Relaxed structures from a DFT study of Be on Si's site at the perfect 60° dislocation in Si (Fd-3m)

They can include metastable forms and reference structures, such as a clean host or a free molecule. Learned potentials proposed many of the starting structures, and made any amorphous part.

The defect in the dipole's cell (BeSi575, charge -2), relaxed in r2SCAN:
576
Lattice="18.2425 -18.9558 -1.0481 21.6862 18.9558 0.6063 0 0 15.3992" pbc="T T T"
Si 23.831 -0.409 -0.152
Si 17.627 -2.763 -0.059
Si 25.967 0.433 -0.146
Si 19.826 -16.199 -0.005
Si 15.418 -15.441 0.011
Si 22.105 -15.389 0.013
Si 20.047 -6.724 0.049
Si 15.475 -3.599 0.004
Si 22.109 -3.563 -0.026
Si 24.319 -2.746 -0.002
Si 15.627 -13.094 0.112
Si 22.279 -13.026 0.064
Si 17.837 -12.257 0.073
Si 24.55 -12.263 0.109
Si 17.885 -9.897 0.096
Si 24.597 -9.871 0.108
Si 20.097 -9.087 0.076
Si 13.493 -6.837 0.138
Si 26.846 -6.652 0.128
Si 15.636 -5.954 0.081
Si 22.259 -5.928 0.051
Si 11.286 -3.176 0.14
Si 13.533 -9.158 0.164
Si 26.852 -9.075 0.171
Si 29.097 -5.764 0.195
Si 29.102 -3.313 0.153
Si 11.331 -9.889 0.33
Si 31.537 -2.642 0.345
Si 10.882 -0.927 0.327
Si 32.25 -0.337 0.443
Si 9.117 -6.14 0.474
Si 38.793 -0.436 0.502
Si 34.509 0.383 0.506
Si 6.902 -6.781 0.595
Si 9.129 -3.852 0.582
Si 34.848 2.734 0.643
Si 4.963 -2.731 0.751
Si 30.731 3.824 0.851
Si 33.011 6.758 0.862
Si 5.415 -0.397 0.963
Si 7.691 0.321 1.033
Si 1.13 0.42 0.964
Si 30.796 6.111 0.975
Si 8.398 2.626 1.131
Si 28.592 9.865 1.126
Si 29.054 0.893 1.208
Si 10.844 3.291 1.345
Si 10.845 5.743 1.3
Si 26.44 6.816 1.343
Si 13.088 9.052 1.321
Si 26.393 9.136 1.31
Si 24.284 13.079 1.349
Si 28.594 3.141 1.356
Si 17.685 5.905 1.444
Si 24.3 5.935 1.421
Si 13.097 6.628 1.367
Si 19.897 6.703 1.446
Si 19.836 9.066 1.408
Si 15.342 9.85 1.38
Si 22.045 9.877 1.384
Si 15.385 12.242 1.373
Si 22.082 12.237 1.397
Si 17.653 13.009 1.413
Si 24.43 15.431 1.414
Si 15.637 2.722 1.504
Si 17.85 3.541 1.528
Si 24.458 3.582 1.536
Si 17.819 15.374 1.456
Si 20.095 16.183 1.47
Si 22.315 2.744 1.577
Si 13.976 -0.459 1.675
Si 20.544 -0.416 1.744
Si 16.117 0.384 1.67
Si 27.189 -0.304 1.802
Si 22.72 0.4 1.76
Si 16.49 -16.243 1.922
Si 18.736 -15.397 1.917
Si 18.756 -3.57 1.883
Si 14.372 -2.81 1.924
Si 20.942 -2.764 1.876
Si 18.93 -13.041 1.987
Si 21.168 -12.233 1.988
Si 21.22 -9.868 2.001
Si 16.794 -9.101 2.028
Si 23.458 -9.079 2.022
Si 16.735 -6.747 2.007
Si 23.421 -6.701 1.988
Si 18.92 -5.93 1.966
Si 25.656 -5.888 2.03
Si 12.355 -3.904 2.043
Si 25.548 -3.504 1.955
Si 27.789 -2.618 2.016
Si 14.577 -12.271 2.051
Si 14.61 -9.932 2.084
Si 27.976 -9.924 2.115
Si 30.229 -6.63 2.142
Si 12.429 -6.188 2.116
Si 32.514 -5.891 2.244
Si 10.232 -9.162 2.294
Si 32.638 -3.506 2.276
Si 34.976 -2.769 2.339
Si 31.187 0.687 2.271
Si 10.222 -6.86 2.359
Si 35.512 -0.441 2.427
Si 37.768 0.373 2.446
Si 5.853 -5.952 2.544
Si 8.109 -2.942 2.543
Si 5.918 -3.622 2.642
Si 33.951 3.603 2.637
Si 31.748 2.927 2.701
Si 10.836 -0.892 2.773
Si 34.056 5.934 2.753
Si 2.176 -0.391 2.891
Si 4.456 0.423 2.93
Si 8.555 -0.658 2.953
Si 4.951 2.754 2.986
Si 29.714 6.826 2.958
Si 29.693 9.131 3.023
Si 7.295 3.476 3.056
Si 7.422 5.863 3.091
Si 9.71 6.6 3.2
Si 11.962 9.896 3.227
Si 25.306 9.944 3.229
Si 12.158 2.625 3.328
Si 14.292 5.87 3.315
Si 27.55 6.051 3.252
Si 23.196 6.731 3.341
Si 16.482 9.059 3.316
Si 23.135 9.085 3.306
Si 18.719 9.849 3.334
Si 18.762 12.216 3.337
Si 25.331 12.272 3.259
Si 20.997 13.025 3.333
Si 14.412 3.489 3.397
Si 27.644 3.727 3.393
Si 21.015 5.913 3.382
Si 16.529 6.681 3.358
Si 21.168 15.385 3.385
Si 23.403 16.231 3.367
Si 12.687 0.304 3.502
Si 19.005 2.745 3.485
Si 25.563 2.795 3.474
Si 21.185 3.555 3.482
Si 17.226 -0.425 3.639
Si 19.391 0.397 3.64
Si 23.93 -0.393 3.709
Si 26.095 0.483 3.723
Si 19.812 -16.193 3.837
Si 15.486 -3.602 3.85
Si 22.113 -3.555 3.822
Si 17.634 -2.768 3.798
Si 24.329 -2.742 3.849
Si 15.479 -15.442 3.877
Si 22.093 -15.382 3.857
Si 22.275 -13.021 3.912
Si 17.847 -12.253 3.923
Si 17.892 -9.893 3.946
Si 20.103 -9.083 3.925
Si 20.051 -6.719 3.896
Si 15.638 -5.958 3.937
Si 22.264 -5.922 3.9
Si 11.211 -2.995 3.853
Si 15.639 -13.086 3.954
Si 24.546 -12.259 3.956
Si 24.595 -9.87 3.956
Si 13.544 -9.185 4.043
Si 26.85 -9.076 4.019
Si 13.508 -6.873 4.042
Si 26.842 -6.654 3.977
Si 29.091 -5.77 4.039
Si 29.087 -3.32 3.991
Si 11.338 -9.907 4.183
Si 31.509 -2.653 4.185
Si 32.079 -0.321 4.207
Si 9.128 -6.088 4.312
Si 34.419 0.393 4.319
Si 6.912 -6.745 4.438
Si 9.122 -3.789 4.408
Si 38.808 -0.439 4.357
Si 34.941 2.719 4.523
Si 4.987 -2.731 4.614
Si 30.808 3.778 4.715
Si 33.021 6.738 4.717
Si 1.119 0.428 4.809
Si 30.807 6.078 4.839
Si 5.513 -0.407 4.852
Si 7.86 0.3 4.969
Si 8.427 2.633 4.991
Si 28.597 9.9 4.973
Si 26.431 6.868 5.14
Si 26.392 9.179 5.133
Si 10.856 3.298 5.202
Si 10.849 5.746 5.154
Si 13.1 6.629 5.218
Si 13.089 9.052 5.172
Si 15.342 9.848 5.23
Si 22.048 9.876 5.24
Si 15.387 12.238 5.224
Si 24.291 13.074 5.21
Si 28.735 2.991 5.335
Si 17.686 5.902 5.301
Si 24.307 5.945 5.263
Si 19.9 6.7 5.306
Si 19.838 9.065 5.264
Si 22.084 12.238 5.251
Si 17.653 13.006 5.262
Si 17.823 15.369 5.305
Si 24.446 15.43 5.278
Si 20.094 16.183 5.318
Si 15.634 2.725 5.362
Si 22.322 2.753 5.423
Si 17.857 3.537 5.398
Si 24.466 3.591 5.388
Si 13.845 -0.499 5.499
Si 16.016 0.375 5.508
Si 20.56 -0.414 5.575
Si 22.725 0.408 5.578
Si 18.764 -3.57 5.737
Si 20.948 -2.761 5.727
Si 27.257 -0.32 5.711
Si 16.52 -16.244 5.792
Si 18.755 -15.4 5.782
Si 18.933 -13.041 5.842
Si 21.17 -12.234 5.842
Si 23.42 -6.701 5.84
Si 18.931 -5.928 5.818
Si 12.286 -3.733 5.807
Si 25.549 -3.507 5.806
Si 14.376 -2.809 5.762
Si 14.606 -12.28 5.907
Si 14.634 -9.953 5.944
Si 21.22 -9.868 5.853
Si 16.805 -9.096 5.879
Si 23.459 -9.08 5.874
Si 16.747 -6.741 5.858
Si 12.384 -6.059 5.932
Si 25.655 -5.89 5.882
Si 27.797 -2.641 5.871
Si 27.976 -9.92 5.965
Si 30.229 -6.624 5.99
Si 10.243 -9.138 6.131
Si 32.514 -5.886 6.09
Si 32.64 -3.499 6.117
Si 10.217 -6.834 6.197
Si 34.977 -2.769 6.183
Si 35.478 -0.438 6.239
Si 31.381 0.64 6.218
Si 37.754 0.376 6.278
Si 5.868 -5.936 6.398
Si 8.17 -2.938 6.417
Si 29.104 0.891 6.418
Si 5.96 -3.605 6.505
Si 34.03 3.614 6.497
Si 31.847 2.927 6.561
Si 34.086 5.943 6.608
Si 2.155 -0.385 6.722
Si 4.415 0.434 6.741
Si 4.943 2.76 6.826
Si 29.721 6.857 6.794
Si 8.756 -0.712 6.91
Si 7.29 3.49 6.896
Si 7.42 5.873 6.936
Si 29.703 9.159 6.863
Si 9.708 6.606 7.048
Si 27.606 3.906 7.15
Si 27.518 6.187 7.064
Si 11.962 9.9 7.076
Si 25.326 9.924 7.093
Si 25.349 12.262 7.116
Si 12.154 2.594 7.185
Si 14.4 3.479 7.249
Si 14.287 5.863 7.167
Si 21.037 5.911 7.239
Si 16.522 6.678 7.208
Si 23.222 6.728 7.199
Si 16.479 9.056 7.165
Si 23.147 9.084 7.16
Si 18.714 9.85 7.184
Si 18.758 12.217 7.187
Si 20.992 13.026 7.182
Si 21.159 15.385 7.234
Si 23.388 16.237 7.209
Si 25.602 2.8 7.312
Si 12.75 0.279 7.428
Si 19.05 2.751 7.352
Si 21.251 3.556 7.363
Si 17.232 -0.414 7.457
Si 23.841 -0.399 7.543
Si 19.413 0.4 7.474
Si 25.982 0.443 7.547
Si 17.631 -2.758 7.643
Si 19.824 -16.198 7.701
Si 15.494 -15.443 7.748
Si 22.104 -15.389 7.716
Si 20.051 -6.719 7.75
Si 15.479 -3.593 7.705
Si 22.114 -3.556 7.674
Si 24.325 -2.737 7.697
Si 15.645 -13.091 7.82
Si 22.279 -13.026 7.766
Si 17.849 -12.251 7.779
Si 24.549 -12.262 7.81
Si 17.892 -9.892 7.799
Si 24.597 -9.871 7.809
Si 20.103 -9.082 7.778
Si 13.499 -6.829 7.837
Si 26.847 -6.65 7.828
Si 15.642 -5.947 7.781
Si 22.264 -5.921 7.752
Si 29.105 -3.313 7.846
Si 11.288 -3.171 7.839
Si 13.546 -9.148 7.862
Si 26.852 -9.075 7.871
Si 29.098 -5.766 7.891
Si 11.345 -9.875 8.026
Si 31.542 -2.652 8.042
Si 10.882 -0.922 8.026
Si 32.247 -0.349 8.131
Si 9.121 -6.129 8.173
Si 38.794 -0.434 8.207
Si 34.517 0.379 8.205
Si 6.902 -6.757 8.292
Si 9.13 -3.844 8.282
Si 4.963 -2.73 8.45
Si 34.962 2.716 8.398
Si 30.834 3.841 8.5
Si 33.038 6.773 8.554
Si 5.414 -0.396 8.662
Si 7.69 0.321 8.732
Si 1.13 0.421 8.667
Si 30.825 6.131 8.676
Si 8.393 2.627 8.829
Si 28.596 9.895 8.821
Si 29.059 0.932 8.864
Si 10.839 3.291 9.043
Si 10.843 5.743 8.999
Si 26.463 6.834 9.046
Si 13.087 9.052 9.02
Si 26.404 9.153 9.014
Si 24.284 13.08 9.049
Si 28.699 3.192 9.05
Si 17.687 5.907 9.146
Si 24.332 5.935 9.129
Si 13.095 6.629 9.066
Si 19.899 6.705 9.148
Si 19.836 9.068 9.109
Si 15.34 9.85 9.079
Si 22.045 9.879 9.085
Si 15.385 12.241 9.072
Si 22.082 12.239 9.097
Si 17.652 13.01 9.113
Si 24.43 15.432 9.114
Si 15.637 2.724 9.206
Si 17.85 3.543 9.235
Si 17.819 15.375 9.158
Si 20.094 16.185 9.171
Si 22.434 2.762 9.317
Si 24.626 3.595 9.298
Si 13.977 -0.454 9.376
Si 20.565 -0.402 9.446
Si 16.118 0.387 9.371
Si 27.213 -0.291 9.489
Si 22.751 0.41 9.468
Si 18.755 -15.397 9.64
Si 18.764 -3.561 9.584
Si 14.375 -2.804 9.624
Si 20.953 -2.752 9.578
Si 16.519 -16.248 9.662
Si 18.937 -13.039 9.694
Si 21.173 -12.23 9.692
Si 21.224 -9.864 9.703
Si 16.796 -9.097 9.729
Si 23.462 -9.074 9.723
Si 16.738 -6.743 9.708
Si 23.426 -6.694 9.689
Si 18.925 -5.923 9.667
Si 25.661 -5.88 9.73
Si 12.359 -3.895 9.743
Si 25.559 -3.493 9.653
Si 27.802 -2.61 9.71
Si 14.582 -12.268 9.753
Si 14.611 -9.929 9.785
Si 27.976 -9.924 9.815
Si 30.228 -6.63 9.841
Si 12.437 -6.177 9.814
Si 32.514 -5.895 9.944
Si 31.183 0.678 9.949
Si 10.248 -9.136 9.988
Si 32.638 -3.513 9.977
Si 34.974 -2.773 10.043
Si 10.231 -6.839 10.058
Si 35.504 -0.446 10.134
Si 37.765 0.373 10.15
Si 5.851 -5.946 10.247
Si 8.108 -2.94 10.244
Si 5.917 -3.617 10.343
Si 33.974 3.609 10.339
Si 31.771 2.908 10.362
Si 10.835 -0.891 10.473
Si 34.058 5.938 10.452
Si 2.177 -0.391 10.592
Si 4.457 0.422 10.632
Si 29.742 6.9 10.639
Si 8.555 -0.656 10.653
Si 4.952 2.753 10.688
Si 29.707 9.19 10.717
Si 7.295 3.475 10.757
Si 7.422 5.862 10.791
Si 9.709 6.599 10.9
Si 11.962 9.896 10.926
Si 25.307 9.947 10.932
Si 12.151 2.624 11.025
Si 14.289 5.871 11.013
Si 27.593 6.105 10.959
Si 23.207 6.729 11.041
Si 16.48 9.061 11.015
Si 23.138 9.084 11.003
Si 18.716 9.851 11.032
Si 18.761 12.217 11.036
Si 25.331 12.275 10.959
Si 20.996 13.027 11.032
Si 14.403 3.489 11.093
Si 21.024 5.914 11.08
Si 16.525 6.683 11.055
Si 21.168 15.386 11.086
Si 23.403 16.231 11.068
Si 12.685 0.304 11.201
Si 19.023 2.745 11.178
Si 21.214 3.556 11.175
Si 28.019 3.832 11.196
Si 17.229 -0.425 11.338
Si 19.397 0.397 11.338
Si 25.849 2.834 11.275
Si 23.973 -0.363 11.411
Si 26.165 0.487 11.449
Si 15.484 -3.606 11.55
Si 22.128 -3.538 11.523
Si 17.634 -2.77 11.498
Si 19.827 -16.195 11.551
Si 15.45 -15.442 11.593
Si 22.103 -15.382 11.565
Si 22.279 -13.021 11.614
Si 17.844 -12.253 11.625
Si 17.891 -9.891 11.647
Si 20.104 -9.078 11.626
Si 20.056 -6.712 11.596
Si 15.632 -5.964 11.637
Si 22.272 -5.91 11.6
Si 11.21 -2.993 11.554
Si 24.35 -2.721 11.551
Si 15.632 -13.087 11.659
Si 24.549 -12.258 11.657
Si 24.597 -9.869 11.657
Si 13.525 -9.2 11.741
Si 26.851 -9.075 11.719
Si 13.5 -6.884 11.742
Si 26.843 -6.653 11.677
Si 29.091 -5.77 11.738
Si 29.088 -3.321 11.692
Si 11.311 -9.928 11.879
Si 31.504 -2.657 11.882
Si 32.056 -0.323 11.905
Si 9.128 -6.086 12.013
Si 34.395 0.396 12.018
Si 6.911 -6.739 12.141
Si 9.122 -3.787 12.109
Si 38.806 -0.443 12.059
Si 30.545 3.739 12.198
Si 4.988 -2.732 12.317
Si 34.893 2.727 12.25
Si 32.984 6.709 12.408
Si 1.119 0.427 12.51
Si 30.753 6.039 12.516
Si 5.515 -0.409 12.554
Si 7.861 0.299 12.67
Si 8.428 2.632 12.691
Si 28.597 9.908 12.677
Si 26.394 9.179 12.834
Si 10.855 3.297 12.902
Si 10.849 5.746 12.853
Si 13.099 6.63 12.917
Si 26.441 6.869 12.856
Si 13.088 9.053 12.871
Si 15.341 9.848 12.931
Si 22.046 9.878 12.935
Si 15.386 12.238 12.925
Si 22.084 12.239 12.948
Si 24.29 13.074 12.91
Si 17.683 5.901 12.995
Si 24.317 5.945 12.96
Si 19.896 6.701 12.998
Si 19.836 9.066 12.959
Si 17.653 13.003 12.963
Si 17.822 15.365 13.007
Si 24.446 15.429 12.978
Si 20.093 16.18 13.019
Si 15.625 2.722 13.051
Si 22.363 2.754 13.098
Si 17.846 3.535 13.079
Si 24.525 3.591 13.079
Si 13.843 -0.504 13.197
Si 16.013 0.373 13.204
Si 20.568 -0.411 13.271
Si 22.737 0.409 13.275
Be 28.718 2.84 13.253
Si 18.765 -3.57 13.435
Si 20.951 -2.759 13.426
Si 27.277 -0.331 13.444
Si 16.505 -16.245 13.494
Si 18.747 -15.401 13.482
Si 18.931 -13.043 13.541
Si 21.168 -12.234 13.541
Si 23.42 -6.702 13.539
Si 18.928 -5.93 13.516
Si 12.282 -3.74 13.507
Si 25.553 -3.509 13.508
Si 14.372 -2.814 13.461
Si 14.58 -12.288 13.602
Si 14.618 -9.96 13.642
Si 21.219 -9.868 13.552
Si 16.793 -9.102 13.577
Si 23.458 -9.081 13.572
Si 16.743 -6.745 13.557
Si 12.378 -6.067 13.632
Si 25.654 -5.892 13.582
Si 27.801 -2.65 13.577
Si 27.977 -9.919 13.665
Si 30.228 -6.622 13.691
Si 10.229 -9.154 13.832
Si 32.512 -5.882 13.79
Si 32.636 -3.494 13.819
Si 10.21 -6.847 13.896
Si 34.974 -2.769 13.882
Si 35.465 -0.435 13.936
Si 31.338 0.594 13.925
Si 37.744 0.375 13.975
Si 5.868 -5.942 14.104
Si 8.169 -2.94 14.119
Si 33.821 3.632 14.145
Si 5.96 -3.61 14.209
Si 29.095 0.888 14.197
Si 31.56 2.92 14.194
Si 34.049 5.942 14.306
Si 2.157 -0.388 14.421
Si 4.417 0.434 14.441
Si 4.953 2.758 14.529
Si 29.683 6.823 14.491
Si 8.756 -0.715 14.612
Si 7.296 3.49 14.598
Si 7.423 5.873 14.637
Si 29.692 9.13 14.558
Si 9.71 6.606 14.749
Si 27.586 3.829 14.791
Si 27.491 6.12 14.776
Si 11.963 9.901 14.776
Si 25.323 9.923 14.791
Si 25.348 12.261 14.815
Si 12.155 2.592 14.883
Si 14.4 3.478 14.945
Si 14.286 5.862 14.865
Si 21.028 5.911 14.928
Si 16.522 6.677 14.905
Si 23.211 6.731 14.888
Si 16.478 9.056 14.865
Si 23.142 9.086 14.853
Si 18.714 9.848 14.882
Si 18.758 12.214 14.887
Si 20.992 13.023 14.881
Si 21.16 15.381 14.933
Si 23.388 16.235 14.909
Si 19.026 2.746 15.022
Si 25.563 2.787 15.037
Si 21.218 3.552 15.015
Si 12.75 0.276 15.126
Si 17.227 -0.419 15.152
Si 19.407 0.397 15.166
